DFT results

- InNbTi$_{2}$ (P4/mmm), (110) slab, 4.7 Å thick: r²SCAN mean density of states in a window of roughly ±0.2 eV centred on E$_{F}$ 1.363 states/eV per atom
- α-MoNiO$_{4}$, N$_\text{O}$ defect (site 3 of 5), N doping level: 3.12%: HSE03 theoretical electronic gap between occupied and empty levels 1.596 eV, total magnetization of the cell 15 μ_B, largest single-site spin moment (m$_{max}$) 1.711 μ_B
- MnCs$_{3}$H$_{5}$ (I4/mcm), V$_\text{Mn}^{×}$ defect, 36-atom supercell: r²SCAN+rVV10 total magnetization of the cell 13 μ_B, largest single-site spin moment (m$_{max}$) 3.689 μ_B
- Ni$_{5}$Cr (P4/mmm), (110) slab, 5.2 Å thick: GGA-PBEsol (remark: doubtful) average nearest-neighbor distance ⟨d$_{NN}$⟩ 2.411 angstrom, extent of the slab's atomic coordinates along the surface normal 3.403 angstrom, minimum atomic pair distance r$_{min}$ 2.402 angstrom
- chalcopyrite CuInS2 (I-42d), As substituting for Cu, 1 in 8: HSE (remark: doubtful: it includes the strain energy of another functional's geometry) ΔE$_{sub}$ 2.99 eV
- Zr$_{2}$Be$_{17}$ (R$\bar{3}$m), V$_\text{Be}^{×}$ defect (10-fold site), 38-atom supercell: r²SCAN mean outward relaxation of the nearest neighbours around the defect -0.019 angstrom, max. displacement of host atoms 0.054 angstrom
- PtLuAs (P6$_{3}$/mmc): GGA-PBEsol mean density of states in a window of roughly ±0.4 eV centred on E$_{F}$ 0.289 states/eV per atom
- CrMo$_{4}$V$_{8}$ (C2/m), (100) slab, 8.5 Å thick: HSE03 mean density of states in a window of roughly ±0.2 eV centred on E$_{F}$ 0.731 states/eV per atom
- PdHf$_{4}$ (I4/mmm), (110) slab, 4.5 Å thick: r²SCAN mean density of states in a window of roughly ±0.2 eV centred on E$_{F}$ 0.921 states/eV per atom
- theta-CuGa2 (P4/mmm), (001) surface, 5.8 Å film: GGA-PBEsol (remark: doubtful) WF 4.52 eV
- Zn$_{4}$Mg$_{8}$Sr (I4/mmm), N$_\text{i}^{×}$ defect, 52-atom supercell: HSE mean density of states in a window of roughly ±0.4 eV centred on E$_{F}$ 0.332 states/eV per atom
- Al$_{3}$Ru$_{4}$W (I4/mmm), Al$_\text{W}^{×}$ defect, 32-atom supercell: HSE12 mean density of states in a window of roughly ±0.4 eV centred on E$_{F}$ 0.285 states/eV per atom